Relaxed structures from a DFT study of the etch step (*Ge)2(*GeH)GeH + H2O(g) + H2O(g) → (*Ge)2GeH(OH) + *GeH2 + H2O(g) (H2O breaking the Ge-Ge dimer bond, with a second H2O as the proton's relay) on Ge(100)-(2×1), with one H on each dimer atom

They can include metastable forms, forms that only their symmetry keeps from distorting, and reference structures, such as a clean host or a free molecule. Many lattices were held, and may come from another functional. Learned potentials proposed many of the starting structures, and made any amorphous part.

A slab (56 Ge, 28 H and 2 O atoms), relaxed in r2SCAN+rVV10 with the first 32 atoms held:
86
Lattice="11.3135 0 0 0 11.3135 0 0 0 27.5" pbc="T T F"
H 3.677 0.849 6.007
H 9.331 0.846 6
H 4.808 1.98 6.007
H 10.467 1.982 6
H 0.846 3.674 6
H 6.505 3.677 6.007
H 1.982 4.811 6
H 7.637 4.808 6.007
H 3.674 6.503 6
H 9.334 6.505 6.007
H 4.811 7.639 6
H 10.465 7.637 6.007
H 0.849 9.334 6.007
H 6.503 9.331 6
H 1.98 10.465 6.007
H 7.639 10.467 6
Ge 2.828 0 6.937
Ge 8.485 0 6.937
Ge 0 2.828 6.937
Ge 5.657 2.828 6.937
Ge 2.828 5.657 6.937
Ge 8.485 5.657 6.937
Ge 0 8.485 6.937
Ge 5.657 8.485 6.937
Ge 1.414 1.414 8.352
Ge 7.071 1.414 8.352
Ge 4.243 4.243 8.352
Ge 9.899 4.243 8.352
Ge 1.414 7.071 8.352
Ge 7.071 7.071 8.352
Ge 4.243 9.899 8.352
Ge 9.899 9.899 8.352
Ge 11.291 0.022 9.76
Ge 8.506 2.808 9.762
Ge 2.806 2.854 9.762
Ge 0.022 5.636 9.761
Ge 5.635 5.679 9.765
Ge 2.851 8.464 9.765
Ge 8.461 8.507 9.763
Ge 5.678 11.289 9.762
Ge 4.242 1.414 11.088
Ge 7.076 4.246 11.098
Ge 9.897 7.07 11.091
Ge 1.414 9.903 11.094
Ge 9.899 1.414 11.259
Ge 1.42 4.252 11.262
Ge 4.248 7.076 11.268
Ge 7.06 9.889 11.266
Ge 2.834 0 12.462
Ge 5.659 2.824 12.454
Ge 8.478 5.671 12.47
Ge 11.31 8.486 12.456
Ge 0.002 2.837 12.712
Ge 2.837 5.664 12.734
Ge 8.478 11.305 12.713
Ge 5.654 8.479 12.754
Ge 1.487 1.343 14.004
Ge 6.993 1.485 14.01
Ge 4.34 4.166 14.02
Ge 9.822 4.323 14.007
Ge 1.335 7.164 14.021
Ge 9.965 9.813 14.009
Ge 4.153 9.978 14.039
Ge 7.146 6.985 14.059
Ge 5.127 0.532 15.285
Ge 3.356 2.303 15.27
Ge 7.974 3.336 15.263
Ge 6.215 5.093 15.294
Ge 10.78 6.192 15.273
Ge 9.008 7.962 15.302
Ge 2.259 9.055 15.282
Ge 0.495 10.811 15.262
O 5.37 8.073 16.601
H 5.504 0.16 16.743
H 2.978 2.701 16.726
H 8.362 2.947 16.702
H 11.189 5.805 16.724
H 0.113 11.199 16.711
H 5.873 5.389 16.761
H 4.645 7.451 16.783
H 8.656 8.347 16.756
H 2.574 8.719 16.759
O 3.22 6.059 16.923
H 2.263 6.174 16.936
H 3.365 5.11 17.012
H 5.139 8.87 17.09
